- non-crystalline InGaZnO4 formed by cooling at 3 kelvin per picosecond, O atom (bonded to 2 Ga and 1 Zn; 3.29 Å from the defect) at interstitial H (charge -1; as a hydroxyl; nearest metals Ga at 2.4 Å, Ga at 2.5 Å, Zn at 2.5 Å, Ga at 2.8 Å and In at 2.8 Å): HSE06 on r2SCAN geometries (remark: such values missed their lab check; a learned potential made the glass; the structure isn't a minimum in HSE06; metals trap two of the electrons, and in HSE06 such forms are almost never as stable as charge +1; includes a lasting rearrangement of the glass) quadrupole coupling C_Q of ¹⁷O 6.12 MHz